Computed values

- bare Si(100), with buckled dimers (p(2×2)), surface Si atom (bonded to 3 Si, and to Cl of the adsorbate; 0.4 Å below the adsorbate-free surface's top heavy atom; one of 4 alike) beside reacted GeCl4 (split into Cl2Ge (on Si) and 2 × Cl (on Si)), coverage 0.85 per nm²: r2SCAN ΔSCF on r2SCAN+rVV10 geometries (remark: its lab check passed, but had no case like this; other products may be lower) core-level Si 2p3/2 binding energy (from the vacuum level of the adsorbate-free surface, calibrated to one measured line) 105.02 eV, core-level Si 2p3/2 binding-energy shift (relative to the substrate's own line) 0.77 eV, initial-state part of the Si 2p3/2 shift (relative to the substrate's own line) 0.76 eV, final-state (screening) part of the Si 2p3/2 shift (relative to the substrate's own line) 0.01 eV